First-principles data

Compound & System & Functional & Remark & Result \\
\hline
near-interface Si dangling bond with three Si back-bonds at SiO₂/Si(001) in model 3 & 0.8 Å into the Si from interface 2, total charge 0, reaction: Si• + H2 → Si-H + H & r²SCAN & one path at one site in one model; a doubtful saddle; no saddle lies above both ends; the same calculation in HSE06 missed its lab check & transition-state energy relative to the isolated neutral dangling bond and gas-phase H₂ 1.33 eV \\
hydrogen interstitial (H_i) in amorphous Ga-Zn oxide with Ga:Zn = 1:5 & charge -1, hydroxyl O bonded to Zn at 1.93 and 2.06 Å, next O at 1.8 Å from H & r²SCAN & a learned potential made the glass; this method's wavenumbers just missed their lab check & ω(O-H), harmonic stretch 3281 1/cm; O-H bond length 0.988 Å; Bader atomic charge of H 0.59 e \\